Simulation summary

compound	case	functional	remark	energy of this stacking minus that of AbBcA BcCaB stacking [meV per unit cell]	interlayer gap Δz between the interfacial atomic planes [Å]	electrostatic potential difference (vacuum above minus vacuum below) [mV]	interlayer C-mode frequency (rigid-layer approximation) [cm-1]	layer-breathing mode (LBM) frequency for rigid layers [cm-1]
bilayer of α-In2Se3-type Ga2Te3 (fourfold side down) in AbBcA CaAbC stacking	registry given bottom first, anions in caps	LDA	not checked against measurements; rough, as the gap is nearly or fully closed; a layer's own planes slip at some shifts, so it may keep its form only by symmetry	21.10	3.144	-847.7	12.9	22.5